{"compound": "silica", "space_group": "P6222, hexagonal", "system": "+1.5% equibiaxial strain in (11-20)", "method": "PBE+D3(BJ)", "energy relative to the unstrained cell [meV/atom]": 3.436, "mean in-plane stress, positive in tension [GPa]": 2.795}